amorphous In-Ga oxide (In:Ga = 1:1), O atom (bonded to 2 In and 1 Ga; 2.93 Å from the defect) at interstitial H (charge -1; as a hydroxyl; nearest metals Ga at 2.3 Å, In at 2.5 Å, In at 2.7 Å, In at 2.7 Å and In at 2.9 Å) by r²SCAN (remark: not checked against measurements; a learned potential made the glass; metals trap two of the electrons, and in HSE06 such forms are almost never as stable as charge +1; without the cell's charged background, about 0.2 eV higher per unit of positive charge; with the core hole its sign may differ) → initial-state O 1s binding-energy shift (relative to its element's mean in the defect-free film) 0.00 eV, initial-state O 1s binding-energy shift (relative to the same atom without the defect) 0.07 eV